Computed values

When the (11-20) surface of GeSi3C (R-3m) (7.2 Å film) is calculated with DFT-r2SCAN, the work function φ is 4.86 eV. When a (110) thin film of TiFe2Rh (~8 Å thick, outermost Fe replaced by Mn) is calculated with DFT-r2SCAN (remark: doubtful), the work function φ is 4.53 eV. When a tetragonal ZrAgAl(110) slab (No. 107) (10.7 Å thin film) is calculated with DFT-HSE06, the work function φ is 3.98 eV. When a monoclinic Ca3Ir2Ge4(010) slab (No. 12) (4.3 Å thin film) is calculated with DFT-r2SCAN, the work function φ is 3.77 eV. We ran DFT-PBEsol on an orthorhombic Zr2Al3(100) slab (No. 43) (4.8 Å thin film) and found that its work function φ is 3.90 eV. When a hexagonal ordered PdIn0.5Ga0.5(10-10) slab (No. 194) (10.8 Å thin film) is calculated with DFT-r2SCAN, the work function φ is 4.41 eV. When the (10-10) surface of CaNi2Ga (P63/mmc) (10.6 Å film) is calculated with r2SCAN+rVV10, the work function φ is 3.51 eV. When a tetragonal CaY4Rh5(110) slab (No. 123) (7.2 Å thin film) is calculated with DFT-PBEsol, the work function φ is 3.77 eV. When the (100) surface of InSn3 (I4/mmm) (7.0 Å film) is calculated with DFT-PBEsol, the work function φ is 4.00 eV. We ran HISS on a hexagonal RhAl3(11-20) slab (No. 194) (10.6 Å thin film) and found that its work function φ is 4.68 eV. We ran DFT-PBEsol on the (110) surface of TaMo (P4mm) (4.5 Å film) and found that its work function φ is 4.59 eV. When a tetragonal YFe2GeP(100) slab (No. 107) (5.8 Å thin film) is calculated with DFT-PBEsol (remark: doubtful), the work function φ is 4.17 eV. We ran OFR2 on the (0001) surface of hcp Ca (P63/mmc) (9.6 Å film) and found that its work function φ is 3.08 eV. Experimentally, Ca (Fm-3m) has a work function of 2.96 eV (photoelectric effect). When a tetragonal MoP(110) slab (No. 109) (6.8 Å thin film) is calculated with DFT-PBEsol, the work function φ is 4.39 eV. We ran DFT-PBEsol on a trigonal RhCo3Pt2(10-10) slab (No. 164) (9.2 Å thin film) and found that its work function φ is 5.04 eV. We ran DFT-PBEsol on a (100) film of Ti2RuSi2 (about 9 Å thick (on the ordered crystal's own axes)) and found that its work function φ is 4.36 eV. When a hexagonal YNb2B6(10-10) slab (No. 191) (18.8 Å thin film) is calculated with HISS, the work function φ is 5.27 eV. We ran DFT-HSE06 on the (100) surface of ZrTiCu (P4/nmm) (4.6 Å film) and found that its work function φ is 3.54 eV. We ran DFT-r2SCAN on a rhombohedral RuIr3(11-20) slab (No. 166) (8.1 Å thin film) and found that its work function φ is 4.69 eV. When a monoclinic Y4CoPd(001) slab (No. 15) (10.2 Å thin film) is calculated with BEEF-vdW, the work function φ is 3.15 eV. When a monoclinic Nb2Ni7(001) slab (No. 12) (5.9 Å thin film) is calculated with r2SCAN+rVV10, the work function φ is 5.14 eV. We ran DFT-r2SCAN on the (101) surface of Y2RhAl4Ge2 (I4/mmm) (8.1 Å film) and found that its work function φ is 3.98 eV. We ran DFT-PBEsol on a tetragonal Ti4Rh5Al(110) slab (No. 123) (4.1 Å thin film) and found that its work function φ is 4.39 eV. When the (101) surface of NbW5Mo4 (P4/mmm) (12.4 Å film) is calculated with TASK, the work function φ is 3.33 eV.